Simulation summary

Crystal  Space group  Case  Theory  Remark  Result
ordered Hg0.25Zn0.75S  #31  -  r2SCAN meta-GGA  -  max. phonon frequency 340 1/cm; frequency of the uppermost LO branch as q → 0 340 1/cm; mean vibrational frequency 196 1/cm; TD derived from the average phonon frequency 376 K; widest phononic band gap 58 1/cm; zero-point energy 36.4 meV atom⁻¹
RuCoLaO6  #149  -  r²SCAN+U  has imaginary modes; without LO-TO splitting  maximum zone-center phonon frequency (no LO-TO splitting) 719 1/cm
Zn2PtSc3  #164  -  PBEsol + spin-orbit coupling  -  TCR at room temperature 0.35 % per K; 77 K resistivity 11 micro-ohm cm; 8 nm wire resistivity at room temperature along the best of three axes 64 micro-ohm cm; current-weighted electron mean free path at room temperature 2.8 nm; τ_Drude (300 K) 6.8 fs; electron thermal conductivity ke at room temperature (WF law) 13 W/m-K
Li2Si2O5  Pbcn  -  r2SCAN meta-GGA  -  nearest-neighbour bond length d(Si–O) 1.58 Å; nearest-neighbour bond length d(Li–O) 1.92 Å
tin(II) oxysulfate  #114  -  r2SCAN meta-GGA  -  average self-force constant of Sn 135 N/m; average self-force constant of S 1169 N/m; average self-force constant of O 298 N/m
Ru7W  #187  -  r2SCAN meta-GGA  -  electron–phonon coupling constant λ 0.53; proportion of the total e-ph coupling strength λ carried by the three lowest-lying branches 9 %; superconducting critical temperature Tc 2.3 K; Tc^aniso 2.5 K; superconducting transition temperature from the McMillan formula 2.5 K; Allen–Dynes Tc 2.6 K
bismuth pyrotitanate  #12  holes  HSE06 + spin-orbit coupling  -  Seebeck coefficient at room temperature and a carrier concentration of 1e+18 cm⁻³ 602 μV K⁻¹; Seebeck coefficient at room temperature and a carrier concentration of 1e+19 cm⁻³ 404 μV K⁻¹; Seebeck coefficient at room temperature and a carrier concentration of 1e+20 cm⁻³ 213 μV K⁻¹; Seebeck coefficient at room temperature and a carrier concentration of 1e+21 cm⁻³ 66 μV K⁻¹
NbCoCa2O6  #14  -  r²SCAN+U  -  rms displacement u_rms of Nb along [100] at T = 298 K 0.053 Å; root-mean-square displacement of niobium atoms along b at 298 K 0.053 Å; square root of the c-axis mean-square displacement (MSD) of Nb at 298 K 0.053 Å; rms displacement u_rms of O along [100] at T = 298 K 0.073 Å; root-mean-square displacement of oxygen atoms along b at 298 K 0.075 Å; square root of the c-axis mean-square displacement (MSD) of O at 298 K 0.074 Å